## CaYB2O6 [R-3]
DFT-HSE06 results
bulk modulus B: 99 GPa

## Hf₂O [P3̄m1]
DFT-PBEsol results
bulk modulus B: 193 GPa

## AlYSc₂N₄ [P3m1]
DFT-PBEsol results
bulk modulus B: 143 GPa

## Al5P4As [I-4m2]
DFT-PBEsol results
bulk modulus B: 84 GPa